When Cr at the Rh(111)/α-Al2O3(0001) coincidence interface with Al-terminated α-Al2O3 (one solute atom per 0.75 nm², matched at 3:1 surface cells, rotated by 30°, Al2O3 strained by -2.2% and -2.2%) is calculated with RPBE (remark: not checked against measurements; an idealized interface, with no sites tried inside the Al2O3; the cell's two interfaces act on each other across the thin layer), the solute segregation energy to the lowest-energy site from a substitutional site in bulk Rh (negative if bound) is -0.28 eV.

When Pt segregated at the Σ5 (310)[001] symmetric tilt grain boundary in fcc Rh (one solute atom per 0.91 nm²) is calculated with DFT (r2SCAN) (remark: this method missed its lab check), the solute segregation energy to the lowest-energy site from a substitutional site in bulk Rh (negative if bound) is -0.19 eV.

We ran DFT (r2SCAN) on Ti at the coincidence interface of Rh(111) with Ti(0001) (substituting on the most compressed Rh site, one solute atom per 1.00 nm², matched at 16:13 surface cells, rotated by 13.9°, Ti strained by 1.6% and 1.6%) (remark: not checked against measurements; an idealized interface, with no sites tried inside the Ti) and found that its solute segregation energy, referenced to a substitutional site in bulk Rh (negative values favour segregation) is 0.30 eV.

When Mg at the coincidence interface of Rh(111) with two sheets of graphene (substituting on the most compressed Rh site, one solute atom per 0.81 nm², matched at 13:16 surface cells, rotated by 13.9°, graphene strained by -1.6% and -1.6%) is calculated with r²SCAN+rVV10 (remark: not checked against measurements; an idealized interface, with no sites tried inside the graphene), the solute segregation energy, referenced to a substitutional site in bulk Rh (negative values favour segregation) is -0.33 eV.

When interfacial Mn in the Rh(111)/SiO2(0001) coincidence interface (crystalline SiO2, α-quartz structure, O-terminated) (one solute atom per 0.81 nm², matched at 13:4 surface cells, rotated by 13.9°, SiO2 strained by -1.5% and -1.5%) is calculated with DFT (PBEsol) (remark: not checked against measurements; an idealized interface, with no sites tried inside the SiO2), the solute segregation energy to the lowest-energy site from a substitutional site in bulk Rh (negative if bound) is -1.59 eV.

We ran DFT (r2SCAN) on Zr at the coincidence interface of Rh(111) with β-Si3N4(0001) (substituting for Rh 0.3 Å from the interface plane, one solute atom per 1.56 nm², matched at 25:3 surface cells, rotated by 30°, Si3N4 strained by 2% and 2%) (remark: not checked against measurements; an idealized interface, with no sites tried inside the Si3N4) and found that its solute segregation energy, referenced to a substitutional site in bulk Rh (negative values favour segregation) is -0.79 eV.

We ran RPBE on Mn at the coincidence interface of Rh(111) with N-terminated wurtzite AlN(000-1) (one solute atom per 0.75 nm², matched at 4:3 surface cells, rotated by 30°, AlN strained by -0.1% and -0.1%) (remark: not checked against measurements; an idealized interface, with no sites tried inside the AlN) and found that its solute segregation energy to the lowest-energy site from a substitutional site in bulk Rh (negative if bound) is -0.41 eV.